Computed values

ordered Sr$_{1.5}$Ca$_{0.5}$Zn (No. 123), (110) surface, 5.5 Å film by DFT-HSE06 -> calculated band gap 0.00 eV